amorphous In-Ga-O with In:Ga = 1:5, O atom (neighbours Ga at 1.88 Å (which has 5 O), Ga at 1.92 Å (5 O), Ga at 1.92 Å (5 O)), defect-free, quenched sample 7, 1 eV broadening, energy scale calibrated to ZnO's measured peak | LAK with a full core hole on r2SCAN geometries (remark: not checked against measurements; a learned potential made the glass) | O K-edge XAS peak cross-section (1st of 3 peaks): 1.14 Mb | maximum cross-section σ_max of O K-edge absorption peak 2 of 3: 1.05 Mb | peak absorption cross section σ_peak at the oxygen K edge (3rd peak out of 3): 0.51 Mb
Hf at the Rh/TiN coincidence phase boundary with (111) planes facing each other and Ti-terminated TiN, substituting on the most compressed Rh site, one solute atom per 1.00 nm², matched at 16:13 surface cells, rotated by 13.9°, TiN strained by -0.4% and -0.4% | DFT-r2SCAN (remark: not checked against measurements; an idealized interface, with no sites tried inside the TiN) | dopant or impurity segregation energy, bulk Rh substitutional site as zero (negative if trapped): 0.31 eV
ζ-Nb2O5, Ar_i | r2SCAN with HSE06 band edges (remark: a lower state may be missing; the carriers may be the host's own; the guest may have taken a host atom's site) | zero-phonon line energy E_ZPL for capture of an electron by the defect with charge +3: 2.42 eV | reorganization energy for electron capture by the q = +3 defect: 0.93 eV | photoluminescence linewidth at 300 K for recombination of a conduction-band electron with the defect in charge state +3: 0.61 eV
gaseous SiCl2(py), name: dichloro(pyridine)silicon | binary-encounter-Bethe (BEB) theory on G0W0 levels//ωB97X-D3(BJ) (remark: not checked against measurements) | electron-impact TICS at 70 eV: 23.8 Å² | electron-impact TICS at 100 eV: 22.8 Å² | electron-impact TICS at 200 eV: 17.6 Å² | electron-impact TICS at 500 eV: 10.1 Å² | electron-impact TICS at 1000 eV: 6.08 Å²
4H-CSi [P6_3mc], Be_Si–Ge_Si complex, 4H polytype, charge -2, on the Si site with 4 C at 1.89 to 1.90 Å, atom: Be with 4 C at 1.87 to 1.92 Å, part of the defect | r2SCAN ΔSCF (remark: such values missed their lab check, which had only other elements; functionals differ on Be's initial-state shifts) | Be 1s BE shift due to initial-state effects, relative to the Be-on-Si defect at q = -2: -0.08 eV | core-hole screening contribution to the Be 1s binding-energy shift with respect to substitutional Be_Si with charge -2: 0.01 eV
bare wurtzite ZnO(10-10), C atom (in C2H5; bonded to 2 H and C, and to Zn of the surface) of the adsorbed product of the step ZnEt2 → ZnEt* + Et*, coverage 0.75 per nm² | r2SCAN+rVV10 (remark: the product may have lower forms) | distance from C to its nearest bonded H neighbour: 1.09 Å | longest C–H bond: 1.10 Å | bonded C–C distance: 1.53 Å | d(C–Zn_surf): 1.98 Å | height above the topmost non-hydrogen atom of the adsorbate-free surface: 2.1 Å
bilayer of GaSe-type Ga2SSe (Se-Ga-Ga-S from the bottom) on HfS2 midway between AbC AccA and AbC BaaB stacking, sites lettered from the bottom, anions in capitals, strained to a common lattice | optB86b-vdW (remark: not checked against measurements) | potential step ΔV (upper minus lower vacuum): -209.4 mV
SiY [Cmcm], O_i–v_Y complex, in a hole beside the vacant site | RPBE (remark: not checked against measurements; probably only metastable against splitting into two defects) | defect formation energy relative to the lowest-energy O site at the Y-rich limit where a native defect becomes spontaneous: 4.99 eV | defect formation energy relative to the lowest-energy O site at the Si-rich limit where a native defect becomes spontaneous: 0.88 eV | relative formation energy of O (most stable site = 0) at chemical potentials midway between the two limits: 2.49 eV
Ni3Si [Pm-3m], nickel vacancy migration, self-diffusion, rich limits set by the pure elements or spontaneous vacancies, ignoring other compounds | PBEsol on r2SCAN geometries (remark: the same calculation in r2SCAN missed its lab check; an upper bound; diffusion in real samples may be far faster) | Q with thermal equilibrium vacancies (Ni-rich limit): 2.84 eV | Q with thermal equilibrium vacancies (Si-rich limit): 2.14 eV
amorphous In-Ga-O with In:Ga = 1:2, O atom (bonded to 1 In and 2 Ga; 3.10 Å from the defect) at an O vacancy (charge 0; the missing O was bonded to 1 In and 2 Ga; nearest metals In at 1.7 Å, Ga at 1.8 Å, Ga at 2.8 Å, Ga at 3.1 Å and In at 3.3 Å) | LAK on r2SCAN geometries (remark: such values missed their lab check; a learned potential made the glass; includes a lasting rearrangement of the glass) | ¹⁷O quadrupole coupling constant (C_Q): 4.14 MHz
the reaction N2O* → NO* + N* on Ru(0001) precovered with 2.0 CH2CHCHCH2 per nm², 1.02 nm² cell | optB88-vdW//rev-vdW-DF2 (remark: the same calculation in rev-vdW-DF2 missed its lab check on clean surfaces' barriers) | Ea from the adsorbed reactant: 0.11 eV | reverse barrier referenced to the products adsorbed separately: 2.14 eV | transition-state energy referenced to the vapour-phase reactant: -1.38 eV
gaseous GeH2Br, name: bromogermyl radical | binary-encounter-Bethe (BEB) theory on G0W0 levels//ωB97X-D3(BJ) (remark: not checked against measurements) | electron kinetic energy at the ionisation cross-section peak (E_peak): 56 eV
cubic Y2O3 [Ia-3], Ge on Y's site next to interstitial H, charge 0, on the Y site with 6 O at 2.28 Å | DFT-r2SCAN (remark: such values missed their lab check, which had only other elements) | Y 3d ΔBE (initial state, defective minus perfect crystal, 2-atom average at 3.3 Å from the defect center): -0.08 eV | initial-state Y 3d core-level binding energy shift relative to the pristine crystal for an atom 3.5 Å from the defect center: 0.06 eV | initial-state Y 3d core-level binding energy shift relative to the pristine crystal for an atom 4.0 Å from the defect center: 0.05 eV | initial-state Y 3d core-level binding energy shift relative to the pristine crystal for an atom 4.1 Å from the defect center: 0.08 eV | initial-state Y 3d core-level binding energy shift relative to the pristine crystal for an atom 4.2 Å from the defect center: -0.20 eV | initial-state Y 3d core-level binding energy shift relative to the pristine crystal for an atom 4.6 Å from the defect center: 0.17 eV
the reaction CHCHCCHCO* → CHCHCCH* + CO* on Ir(100) | rev-vdW-DF2 | dTS(C–C) of the breaking bond: 1.85 Å | imaginary frequency of the transition state (magnitude, rigid slab): 391 cm-1 | net Bader charge of the adsorbate at the transition state: -0.76 e | ZPVE correction to the forward barrier height: -0.05 eV
abstraction reaction Ru(cymene)(chd) + CH3 -> Ru(cyclo[C(C(CH3)2)CHCHC(CH3)CHCH])(chd) + CH4 (gas phase), chd: 1,3-cyclohexadiene, cymene: p-cymene | transition-state theory with Eckart tunneling on ωB97M-V//ωB97X-D3(BJ) (remark: not checked against measurements) | log10 rate constant (cm3 molecule-1 s-1, 100 °C, high-P limit): -17.3 | log10 rate constant (cm3 molecule-1 s-1, 200 °C, high-P limit): -16.6 | log10 rate constant (cm3 molecule-1 s-1, 300 °C, high-P limit): -16.0 | log10 rate constant (cm3 molecule-1 s-1, 400 °C, high-P limit): -15.6
dehydrated amorphous SiO2 surface exposing strained silicon atoms and bearing 1.4 free OH groups per square nanometer, surface O atom (bonded to 2 Si, and to Al of the adsorbate; 3.0 Å below the adsorbate-free surface's top heavy atom) beside the adsorbed product of the step O-H* + AlMe3 → O-AlMe2* + CH4, coverage 0.69 per nm² | PBEsol ΔSCF on r2SCAN+rVV10 geometries (remark: its lab check passed, but had no case like this; one small patch, and a learned potential made the glass; the surface is metastable, as it has a lower form; the product may have lower forms) | binding energy Eb of the oxygen 1s level with respect to the vacuum level of the surface without adsorbates (calibrated to one measured line): 538.81 eV | O 1s relative binding energy (substrate line set to zero): 0.64 eV
O_i point defect near the interface of a-HfO2 on a-InGaZnO4, 3.8 Å into the amorphous HfO2 from interface 1, bonded to 3 Hf at charge +2, bonded to 1 Ga + 2 Hf + 1 In at charge -2 | DFT-r2SCAN (remark: one site in one model; a metastable level in HSE06; the defect moves or rebonds away from this site; its depth differs with its charge; the same calculation in HSE06 missed its lab check) | thermodynamic charge-state transition energy (-1/-2) measured from the valence band top of amorphous InGaZnO4: 0.35 eV
an O vacancy with added Cl near the interface of HfO2/SiO2 on Si(001), 0.1 Å into the amorphous SiO2 from interface 1, the upper (001) face of Si against SiO2 | TASK (remark: one site in one model; one charge is only metastable; the passivant doesn't stay bonded at the defect; its rebonding leaves an atom further out short of a bond; its depth differs with its charge; the same calculation in HSE06 missed its lab check) | energy of the 0/-1 charge transition level above the valence-band maximum of silicon: -1.98 eV
gaseous InF3(NCMe), name: (acetonitrile)trifluoroindium | binary-encounter-Bethe (BEB) theory on Hartree-Fock orbitals with an ωB97M-V threshold (remark: this method missed its lab check; its ionization threshold is unsure) | peak total electron-impact ionisation cross-section: 11.8 Å²
an antiparallel bilayer of MgCl2 on PtSe2 in AbC CbA stacking, sites lettered from the bottom, anions in capitals, strained to a common lattice | rev-vdW-DF2 (remark: not checked against measurements; sensitive to the choice of valence shells) | relative stacking energy (AbC AcB set to zero): 51.90 meV per unit cell | van der Waals gap (distance between facing atomic planes): 3.745 Å
bare tetragonal SrTiO3(001), SrO-ended, ordered monolayer of the amine C8H19N (R-NH2 → RNH2*, R = octyl), 4.95 molecules per nm², 3 per cell | rev-vdW-DF2 (remark: this kind of calculation missed its lab check) | adlayer thickness from the outermost atom of the uncoated surface to that of the adsorbates, disregarding hydrogen: 10.9 Å
the product complex of the gas-phase protolysis Al(N(CH3)2)3 + N2H4 → Al(N(CH3)2)2(NH2NH) + HN(CH3)2, singlet | PBE0-D3(BJ)//ωB97X-D3(BJ) (remark: not checked against measurements) | enthalpy relative to the separated reactants at 298 K: -115.3 kJ/mol
the reaction MoF2* + H* → MoF* + HF* on Mo(321) | rev-vdW-DF2 | d(Mo–F) at the transition state for the bond being cleaved: 3.69 Å | F-H bond length in the transition state (forming bond): 1.14 Å | imaginary frequency of the transition state (magnitude, rigid slab): 814 cm-1 | net Bader charge of the adsorbate at the transition state: -0.88 e | ZPVE correction to the forward barrier height: -0.09 eV
gas-phase protolysis Ir(acac)(CO)2 + (CH3)3CNH2 → Ir((CH3)3CNH)(CO)2 + Hacac, Hacac: acetylacetone (enol), acac: acetylacetonate | r2SCAN-D4//ωB97X-D3(BJ) (remark: the same calculation in ωB97M-V missed its lab check on transition metals' reaction enthalpies) | 298 K reaction enthalpy: 116.0 kJ/mol